We ran r²SCAN+rVV10 on a free-standing (001) film of 6 cation layers cut from polar orthorhombic (Pca21) ZrO2 (polar axis c, at +1.5% biaxial strain, bare, faces named by its polarization as cut) (remark: not checked against measurements; the film left that phase as it relaxed, and what it became depends on the search) and found that its excess stress per face along the cell's 5.14 Å edge (positive if tensile) is -0.29 N/m, its excess stress per face perpendicular to the cell's 5.14 Å edge (positive if tensile) is 3.51 N/m and its magnitude of the shear excess stress per face along the cell's 5.14 Å edge is 5.15 N/m.